First-principles data

CHGNet 0.3.0+D3(BJ) (machine-learned potential) gives MoSeS (space group Pm) a mixing enthalpy with respect to R3m MoS₂ and R3m MoSe₂ of -10.64 meV/atom.